{"compound": "HfC(100) (Fm-3m) on a CuAlTe2(001) (I-42d) substrate", "method": "r²SCAN+rVV10 with HSE06 band edges", "remark": "this method failed a lab check: a barrier's change between two metals on one substrate", "n-SBH [eV]": 1.26, "p-SBH [eV]": 0.855}
{"compound": "LaBi(100) (Fm-3m) on a Si2CN4(100) (Aea2) substrate", "method": "r²SCAN+rVV10 with HSE06 band edges", "remark": "this method failed a lab check: a barrier's change between two metals on one substrate", "n-SBH [eV]": 2.99, "p-SBH [eV]": 2.78}
{"compound": "Fddd TiGe2(010) on Pnnm FeP2(001), fit 4", "method": "r²SCAN+rVV10 with HSE06 band edges", "remark": "this method failed a lab check: a barrier's change between two metals on one substrate", "n-SBH [eV]": 0.830, "p-SBH [eV]": 0.784}
{"compound": "FePt(100) (P4/mmm) on a HfO2(001) (P4_2/nmc) substrate", "method": "r²SCAN+rVV10 with HSE06 band edges", "remark": "this method failed a lab check: a barrier's change between two metals on one substrate", "n-SBH [eV]": 1.61, "p-SBH [eV]": 4.70}
{"compound": "Fm-3m NbN(100) on P42/mnm MgF2(100)", "method": "r²SCAN+rVV10 with HSE06 band edges", "remark": "this method failed a lab check: a barrier's change between two metals on one substrate", "n-SBH [eV]": 1.96, "p-SBH [eV]": 7.67}
{"compound": "single-layer ZrS2/Pt(110) interface", "method": "r²SCAN+rVV10 with HSE06 band edges", "remark": "the sheet didn't stay whole; this method failed a lab check: a barrier's change between two contacts, against spectra", "n-SBH [eV]": 0.703, "p-SBH [eV]": 1.28}
{"compound": "Pd(111) (Fm-3m) on a BiCuS2(001) (Pnma) substrate", "method": "r²SCAN+rVV10 with HSE06 band edges", "remark": "this method failed a lab check: a barrier's change between two metals on one substrate", "n-SBH [eV]": 0.394, "p-SBH [eV]": 0.808}
{"compound": "TaO2(100) (P4_2/mnm) on a ZnTiO3(0001) (R-3) substrate", "method": "r²SCAN+rVV10 with HSE06 band edges", "remark": "this method failed a lab check: a barrier's change between two metals on one substrate", "n-SBH [eV]": 0.867, "p-SBH [eV]": 3.89}
{"compound": "P4/nmm TaMoN(001) on Fm-3m SrS(100)", "method": "r²SCAN+rVV10 with HSE06 band edges", "remark": "this method failed a lab check: a barrier's change between two metals on one substrate", "n-SBH [eV]": 0.00596, "p-SBH [eV]": 3.41}
{"compound": "PdGa(100) (P2_13) on a ZrO2(100) (Pca2_1) substrate", "method": "r²SCAN+rVV10 with HSE06 band edges", "remark": "this method failed a lab check: a barrier's change between two metals on one substrate", "n-SBH [eV]": 1.10, "p-SBH [eV]": 4.40}
{"compound": "monolayer GaSe on HfN(100)", "method": "r²SCAN+rVV10 with HSE06 band edges", "remark": "the sheet didn't stay whole; this method failed a lab check: a barrier's change between two contacts, against spectra", "n-SBH [eV]": 0.911, "p-SBH [eV]": 2.08}
{"compound": "PtSe2(0001) (P-3m1) on a Sr3P4(010) (Fdd2) substrate", "method": "r²SCAN+rVV10 with HSE06 band edges", "remark": "this method failed a lab check: a barrier's change between two metals on one substrate", "n-SBH [eV]": 0.964, "p-SBH [eV]": 0.537}